slab model of the cubic HfO2 (100) surface (Fm-3m, free-standing, 8 cation layers), bare, held to its symmetry
functional: LDA on r2SCAN+rVV10 geometries
remark: not checked against measurements; keeps its phase only while its symmetry is held
surface energy (mean of both faces): 2.76 J/m²
energy relative to the bulk monoclinic (P21/c) phase: 712.5 meV per cation
magnitude of the difference between its faces' vacuum levels: 0.00 eV

freestanding (100)-oriented monoclinic Hf0.5Zr0.5O2 (P21/c) thin film with a thickness of 6 cation layers, Hf and Zr in alternate planes, in-plane lattice relaxed, with areas as cut, bare
functional: r2SCAN on r2SCAN+rVV10 geometries
remark: not checked against measurements
surface energy (mean of both faces): 1.83 J/m²
energy relative to the bulk monoclinic (P21/c) phase: 522.5 meV per cation
magnitude of the difference between its faces' vacuum levels: 0.00 eV

freestanding (001)-oriented monoclinic ZrO2 (P21/c) thin film with a thickness of 6 cation layers, with 1 × (O added as a peroxide) on each face per 27 Å² cell
functional: LDA on r2SCAN+rVV10 geometries
remark: not checked against measurements
surface energy (mean of both faces, relative to the crystal and free O2 at 0 K): 1.62 J/m²
energy relative to the bulk monoclinic (P21/c) phase and free O2 at 0 K: 453.6 meV per cation
energy change from the bare film (per O added as a peroxide, taking up O2, negative if favorable): -0.361 eV
magnitude of the difference between its faces' vacuum levels: 0.01 eV